DFT results

D022 TiAl3 (I4/mmm), Al migration by the vacancy mechanism, path: the easiest by r²SCAN on a learned potential's paths => activation barrier for hopping 0.91 eV